DFT results

Formula & Symmetry & System & Functional & Remark & Result \\
\hline
4H-silicon carbide & P6$_{3}$mc & pair made of an interstitial oxygen atom and an interstitial oxygen atom, 4H polytype, charge -1, spin 1/2, about C1 symmetry, nucleus: O with 3 Si at 1.75 to 1.91 Å, part of the defect, 2.1 Å from the atom with the most spin & HSE06 & this charge is never the stable one & ¹⁷O principal hyperfine coupling constant (smallest in magnitude) -1.19 MHz; intermediate-magnitude principal value of the ¹⁷O hyperfine tensor -1.38 MHz; ¹⁷O HFC principal value A$_{ii}$ (greatest in magnitude) -158 MHz; core-polarization contribution to the ¹⁷O isotropic hyperfine coupling constant 44.2 MHz \\
clean CaO(100) slab & - & reaction Ca* + WF6(g) → [1 W in Ca's place, with 4 F adsorbed]* + CaF2(g) at a top Ca atom (originally bonded to 5 O), 1.37 nm² cell & rev-vdW-DF2//r2SCAN+rVV10 & not checked against measurements & conversion reaction energy -3.50 eV \\
O solute at the Σ9(114)[1$\bar{1}$0] STGB in bcc Mo & - & most stable interstitial site, one solute atom per 0.84 nm² & r²SCAN & this method missed its lab check & segregation energy relative to an interstitial site in bulk Mo (negative = favorable segregation) -2.42 eV \\
isolated neutral Zr–Lu diatomic system & - & lowest electronic state found & scalar-relativistic r2SCAN & - & energy of the highest occupied orbital at an internuclear distance of 2.4 Å -3.42 eV \\
amorphous phase of In-Ga-Zn-O with 5:1:3 cation stoichiometry & - & O atom (bonded to 3 In and 1 Zn at 1.97 to 2.28 Å), defect-free, quenched sample 4 & r²SCAN & such values missed their lab check; a learned potential made the glass & electric quadrupole coupling constant C_Q of the O-17 nucleus 2.32 MHz; quadrupolar asymmetry parameter η$_{Q}$ 0.76 \\
gaseous CrO2Cl(NH2) & - & name: amidochlorodioxochromium & ωB97X-D3(BJ) & - & O-Cr-O bond angle 112 ° \\
shorted KNbO$_{3}$ FeCAP (P4mm phase, (001) orientation) with SrO-terminated SrVO$_{3}$(001) on both sides & - & 17 cation planes thick, ending in NbO2, cubic perovskite SrVO3 strained to fit the film, abrupt single-domain model, planes counted from the interface that the polarization points away from & r2SCAN+rVV10 & not checked against measurements & out-of-plane polar shift between the cation and anion sublattices at cation layer 13 0.04 Å; out-of-plane polar shift between the cation and anion sublattices at cation layer 14 0.01 Å; out-of-plane polar shift between the cation and anion sublattices at cation layer 15 -0.02 Å; out-of-plane polar shift between the cation and anion sublattices at cation layer 16 -0.04 Å; out-of-plane polar shift between the cation and anion sublattices at cation layer 17 -0.11 Å \\
Ag dopant at the fcc-Cu Σ17[001](410) STGB & - & one solute atom per 0.79 nm² & RPBE & only its sign in r2SCAN was checked against measurements & Δ(2γ_int) per solute atom in the Rice-Wang model, solute at its most stable site on either fracture surface (negative = embrittling) -0.03 eV \\